crystal	symmetry	functional	average unscreened plasma frequency [eV]
cubic ScCu2Al	Fm-3m	r²SCAN, from the Fermi surface	5.24
orthorhombic WOsIr2	Cmcm	r²SCAN, from the Fermi surface	4.46
ScNi4Zn	F-43m	r²SCAN, from the Fermi surface	4.02
trigonal TmLu3Al8	P3m1	r²SCAN, from the Fermi surface	4.20
trigonal Fe2Co	P-3m1	r²SCAN, from the Fermi surface	6.02
orthorhombic Co4Ni5Al	Cmmm	r²SCAN, from the Fermi surface	4.78
orthorhombic HfTaCo3Ga	Cmc21	r²SCAN, from the Fermi surface	1.47
orthorhombic ScNiAl	Imma	r²SCAN, from the Fermi surface	4.22
orthorhombic ThRh	Cmcm	r²SCAN, from the Fermi surface	5.42
tetragonal Ta2Co3IrGa2	P-4m2	r²SCAN, from the Fermi surface	2.15
hexagonal Ta2Co3Ge	P63/mmc	r²SCAN, from the Fermi surface	2.13
tetragonal CsNdIr4Si4	P4/mmm	r²SCAN, from the Fermi surface	2.96
hexagonal Ni3Si (trinickel silicide)	P63/mmc	r²SCAN, from the Fermi surface	4.35
ScNi5	F-43m	r²SCAN, from the Fermi surface	3.24
LuPtAl	Pnma	r²SCAN, from the Fermi surface	3.91
monoclinic Hf2Zr2TiC3N2	C2/m	r²SCAN, from the Fermi surface	5.33
orthorhombic TiCoCu2	Pmmn	r²SCAN, from the Fermi surface	2.64
ZrMnAl	Cmcm	r²SCAN, from the Fermi surface	2.64
rhombohedral Co4AlGe3	R3	r²SCAN, from the Fermi surface	2.69
hexagonal Ta2FeAl3	P63/mmc	r²SCAN, from the Fermi surface	2.60
TaRuSi	Pnma	r²SCAN, from the Fermi surface	3.15
Hf9N8Te8	R-3m	r²SCAN, from the Fermi surface	3.09
orthorhombic HfNiCu2	Pmmn	r²SCAN, from the Fermi surface	4.07
orthorhombic Co2Si (dicobalt silicide)	Pnma	r²SCAN, from the Fermi surface	2.98